Simulation summary

We ran HSE06-D3//r2SCAN+rVV10 on ClF3 adsorbed on hydroxylated m-HfO2(001), 7.6 bridging OH nm⁻² (coverage 0.95 per nm², intact) (remark: not checked against measurements; partly dissociated, with a bond stretched by over 18%; at best metastable, as a reacted form is lower in r2SCAN+rVV10) and found that its adsorption energy E_ads (negative = exothermic) is -0.96 eV.
When NF3 on θ-TaN(0001) with a full NH layer in place of the next N layer (coverage 1.12 per nm², intact) is calculated with r2SCAN+rVV10 (remark: not checked against measurements; an idealized termination; at best metastable, as a reacted form is lower in r2SCAN+rVV10), the adsorption energy E_ads (negative = exothermic) is -0.20 eV.